Crystal  Symmetry  System  Method  Remark  Density of states within about 0.4 eV of the Fermi level [states/eV per atom]
Ga5 Ti3  Pmmm  neutral vacancy on the Ga sublattice (site 4 of 4), 32-atom cell  r2SCAN+SOC  -  0.532
Pt1 Ta2 Te6  C2/m  -  optPBE-vdW  -  0.292
Al6 Ir1 Si2  P31m  -  LDA  doubtful  0.272
Pd2 V3  I4/mmm  W substitutional on vanadium (13-fold site), 1 in 15  HSE06  -  0.584